According to r2SCAN meta-GGA, a (001) slab of yttrium hypocarbide (thickness ≈ 8 Å) has an E_vac − EF of 2.8 eV.
At the HSE12 level, the (010) surface of V2TiO5 (space group Cmcm) (9.6 Å film) shows an E_vac − E_CBM of 3.4 eV.
At the vdW-DF2 level, Ca3Pd2In3Ge (space group P31m) shows a D(E) averaged from about 0.4 eV below to about 0.4 eV above EF of 0.425 states/eV per atom.
According to rev-vdW-DF2, orthorhombic ordered SnSTe0.5Se0.5 (space group #26) has a reflectance at 589 nm of 34.51 %, a n at 589 nm of 3.122, an extinction coefficient κ (λ = 589 nm) of 1.441, a n at 193 nm of 1.344 and an extinction coefficient κ (λ = 193 nm) of 2.267.
According to SCAN, MgCd7Si4 (space group P-43m) has an atomic volume of 21 Å3/atom.
According to r2SCAN+D4, Ag_Cu (site 3 of 3) in orthorhombic Cu3Sr5 (space group #69) (1 out of 12) has a D(E) averaged from about 0.4 eV below to about 0.4 eV above EF of 0.667 states/eV per atom.
According to r2SCAN meta-GGA, neutral H_i in tetragonal AuPdCa2 (space group #123) (vs. pure elements, 32 atoms/cell) has an E_form of -0.4 eV.
According to DFT-LDA, K2AuBr4 (space group P4/mmm) has a D(E) averaged from about 0.4 eV below to about 0.4 eV above EF of 0.316 states/eV per atom.